Computed values

rev-vdW-DF2 gives Rh in place of one Ir atom 2.2 Å below the stepped Ir(211) surface a vertical position of Rh above the clean surface's outermost atoms of -2.27 Å, an off-center displacement of Rh of 0.02 Å, a d_min(Rh–Ir) of 2.64 Å, a Bader charge of the rhodium atom of 0.14 e and a maximum host-atom displacement Δr_max of 0.02 Å.